Calculated properties

With HSE06, we obtain for Hg2Cd3O4(OH)Cl (C2/m) a theoretical smallest direct band-gap energy Eg,dir of 2.00 eV.
Calculations on LiInSeS (Pmc21) with r2SCAN yield an average volume per atom of 25 Å3/atom.
Calculations on the (110) BaMg4Si2 surface (P4_2/mnm) with r2SCAN yield a γ_surf of 0.8 J/m^2.
Calculations on MgZrSb (P4/nmm) with r2SCAN yield an average volume per atom of 23 Å3/atom.
Calculations on Tl2Zn3Mo6O16 (R-3m) with HSE06 yield a theoretical energy gap of 2.5 eV.
Calculations on Ba4N2I (R-3m) with r2SCAN+rVV10 yield a formation energy from the elements of -1.0 eV/atom.
Calculations on Chevrel-phase MgMo3Se4 (P-1) with r2SCANh yield a theoretical energy gap of 1.9 eV.
With OFR2, we obtain for Ti2BiAs (P6_3/mmc) a net magnetization of 0.0 μ_B/atom.
With HSE06, we obtain for K2CuPO4 (C2/m) a theoretical energy gap of 4.2 eV.
With r2SCAN, we obtain for Na2Pd3Pt3GeSi3 (Cm) an average volume per atom of 17 Å3/atom.
With r2SCAN, we obtain for Sr2CaO3 (P-3m1) a net magnetization of 0.0 μ_B/atom.
Calculations on Sr2Pa3Hf5N10 (C2/m) (no spin) with r2SCAN yield a formation energy from the elements of -1.7 eV/atom.
With r2SCAN, we obtain for KB2C4N2 (P-6m2) a mass density of 1.48 g/cm^3, an E_hull (compound itself excluded from the hull) of 29 meV/atom, a cohesive energy per atom of 6.53 eV/atom and a density of states at the Fermi level of 0.16 per eV per atom.
With r2SCAN, we obtain for Y4N2Po3 (C2/m) a bulk modulus K of 34 GPa.
Calculations on SrLa6Zr7N14 (R-3) with r2SCAN yield a mass density of 7.13 g/cm^3, a cohesive energy per atom of 6.45 eV/atom and a density of states at the Fermi level of 0.26 per eV per atom.
Calculations on ScNiB4 (Pbam) with r2SCAN yield a formation energy from the elements of -0.6 eV/atom.